First-principles data

Y4ZrN5 in C2/m, no. 12 was studied in DFT (r2SCAN), where its net magnetization equals 0.00 μB per atom.
Within DFT (r2SCAN), pyrite-type cadmium peroxide is found to have a computed band-gap energy of 1.91 eV.
Within r²SCAN+rVV10, Ho3AlS6 in Cmc21, no. 36 is found to have a pressure coefficient of the mean refractive index of 10.21 10⁻³ per GPa, a max. stress optical coefficient (SOC) of 4.85 per TPa, a maximum acousto-optic figure of merit M2 for longitudinal waves of 7.87 10⁻¹⁵ s³/kg and a Brillouin figure (n⁷p²/ρv)_max of 410.6 10⁻⁹ m² s/kg.
In4SbSe3 in I4/mmm, no. 139 was studied in the Boltzmann equation for a metal (on r²SCAN's electron-phonon coupling, with PBEsol's spin-orbit correction), where its conduction-electron mean free path at 300 K calculated with r2SCAN plus any correction for spin-orbit interaction equals 5.0 nm, its r2SCAN electron-phonon resistivity at 300 K, SOC-corrected where applicable equals 34.15 micro-ohm cm, its ρ(300 K) for 8 nm × 8 nm wire (r2SCAN, SOC-corrected where applicable) equals 49.9 micro-ohm cm, its electron transport relaxation time τtr at 300 K (Drude model, r2SCAN, incl. any SOC correction) equals 4.9 fs, its ratio of the resistivity along the least conductive direction to that along the most conductive equals 1.06 and its electron-phonon resistivity at 300 K along the direction of highest conductivity equals 33.55 micro-ohm cm.
Tl4Si5O12 in C2/c was studied in Meep, on r²SCAN with the gap of HSE06, where its flat-lens zone efficiency η under 365 nm illumination equals 51.7 %.
CaYAlSiO6 in Pc, no. 7 was studied in DFT (r2SCAN), where its computed band-gap energy equals 5.72 eV.
Within DFT (r2SCAN), tetragonal magnesium difluoride is found to have a volumetric mass density of 3.18 g/cm^3, a signed distance to the hull of all other phases (positive above) of -3803 meV/atom and a cohesive energy per atom of 4.99 eV per atom. In the lab, it shows a density of 3.18 g/cm³ (Irtran 1) and a cohesive energy of 4.91 eV per atom (heats of formation).
Sc4AsTe3 in Cmmm, no. 65 was studied in r²SCAN+rVV10, where its E_form equals -1.42 eV per atom.
Within hybrid DFT (HSE06), lutetium tellurate (Lu2TeO6) in P42/mnm, no. 136 is found to have a computed direct band gap of 4.61 eV.
Within phonons at Γ and the response to a field (r²SCAN), RbGe in I41/acd is found to have an ε_static as supplied to AMSET of 10.9 and a ħω_po of 12 meV.
wurtzite CdS in P63mc was studied in hybrid DFT (HSE06), where its computed direct band gap equals 2.23 eV. In the lab, it shows a band gap of 2.42 eV (hexagonal).
yttrium titanium oxysulfide (Y2Ti2O5S2) in I4/mmm, no. 139 was studied in DFT (r2SCAN), where its atomic volume equals 14.8 Å³/atom.
Sc4Sb3S (010) in Cmmm, no. 65 was studied in r²SCAN+rVV10, where its E_surf equals 0.72 J/m2.
rock-salt ScBi in Fm-3m was studied in r²SCAN+rVV10, where its compression modulus equals 66 GPa.
Within HSE06, on the structure from r²SCAN+U, of the electrons alone, at long wavelengths, LuWO4 in P2/c is found to have a linear birefringence of 0.089 and an optical refractive index of 2.146.
MgHgTe2 in I-42d, no. 122 (temperature: 600, bands: hse06, carriers: holes, doping: 19) was studied in r²SCAN's bands fitted to HSE06's (with spin-orbit coupling), where its SOC-included HSE06 gap of the input bands equals 1.37 eV.
Within Meep, on r²SCAN, Li3ZnF6 in R3 is found to have a WGP ER (λ = 248 nm) of 0.0 dB and a wire-grid transmission for the passed polarisation at 248 nm of 96 %.
Within r²SCAN+U with independent particles and r²SCAN+U's gap, Magnéli phase V9O17 is found to have a polarization anisotropy of the absorption onset of 0.03 eV, an ion-clamped dielectric constant within the independent-particle approximation (IPA) of 14.55, an α at λ = 589 nm of 10.55 per μm and a theoretical maximum solar cell efficiency for a film 50 nm thick of 0.0 %.
Within DFT (r2SCAN), YNiGe3 in Cmmm, no. 65 is found to have a volumetric mass density of 6.78 g/cm^3, a signed distance to the hull of all other phases (positive above) of -11 meV/atom, a cohesive energy per atom of 4.68 eV per atom and a density of states at the Fermi level of 0.25 per eV per atom.
The (101) surface of Zn5In2Te8 in C2 was studied in r²SCAN+rVV10, where its E_surf equals 0.46 J/m2.
Within DFT (r2SCAN), CaRuRhSi2 in I-4m2, no. 119 is found to have a net magnetization of 0.00 μB per atom.
AgMgInSe3 in Cm was studied in phonons at Γ and the response to a field (r²SCAN+rVV10), where its ε_static as supplied to AMSET equals 9.1 and its ħω_po equals 27 meV.
Ta2Cr2C3 in C2/m, no. 12 was studied in DFT (r2SCAN), where its compression modulus equals 221 GPa.
Tb2Ni2Zn in Immm, no. 71 was studied in DFT (r2SCAN), where its atomic volume equals 18.2 Å³/atom.
Within r²SCAN+rVV10, In2GaSn in P4/mmm, no. 123 is found to have a net magnetization of 0.00 μB per atom.
Within DFT (r2SCAN), Ca3Al2Si3O12 garnet is found to have a high-frequency dielectric constant ε∞ (r2SCAN) of 3.06.
Within r²SCAN+U, Sm2MnTiO6 in P21/c is found to have a volumetric mass density of 6.82 g/cm^3 and a signed distance to the hull of all other phases (positive above) of -10 meV/atom.
Na3TlFe2O6 in C2/m, no. 12 was studied in r²SCAN+U, where its maximum on-site magnetic moment equals 4.04 Bohr magnetons, its magnetization equals 0.00 T and its E(lowest non-FM order) − E(FM) equals -1 meV per magnetic atom.
Within hybrid DFT (HSE06), NaAgO in I4/mmm, no. 139 is found to have a computed direct band gap of 2.60 eV, a volumetric mass density of 4.66 g/cm^3 and a signed distance to the hull of all other phases (positive above) of -61 meV/atom.
Within DFT (r2SCAN), Sc3GaS in Cmcm, no. 63 (remark: the magnetic order is undecided) is found to have a net magnetization of 0.05 μB per atom.
Within HSE06+D3, Sc3Al5O12 in Ia-3d, no. 230 is found to have an E_form of -3.42 eV per atom.
Within r²SCAN+D4, GaSe2 in P-1, no. 2 is found to have a lowest optical phonon frequency at Γ of 40 1/cm, a highest Γ-point phonon frequency including LO–TO splitting of 315 1/cm and a highest principal value of the static permittivity tensor ε(0) of 12.4.